## monoclinic gallia, Li_Ga–Si_Ga complex, net charge -1, Ga site (CN = 4) + Ga site (CN = 6), symmetry C1
PBEsol at r²SCAN's lattice results
⟨d(Si–O)⟩ over 4 O neighbors of the defect Si: 1.656 angstrom

## baddeleyite (zirconium oxide), Si_Zr–Si_Zr complex, defect charge 0, C1 point symmetry
DFT (r2SCAN) results
mean distance from Si to 4 O neighbours for the defect's Si with the shorter distance to its nearest O, 72-site cell, one k-point: 1.652 angstrom
average distance of 3 O neighbors from the defect's Si having the longer nearest-O distance, 72-site supercell with one k-point: 1.786 angstrom
net integrated spin magnetization: 0 μ_B

## theta-aluminium oxide, Si_Al, Cs geometry, charge q = +1
HSE06 at r²SCAN's lattice results
⟨d(Si–O)⟩ over 4 O neighbors of the defect Si: 1.646 angstrom

## wurtzite ZnO [P63mc], Ag on Zn's site next to Si on Zn's site, charge +1, C1 symmetry
RPBE at r²SCAN's lattice results
⟨d(Si–O)⟩ over 4 O neighbors of the defect Si: 1.661 angstrom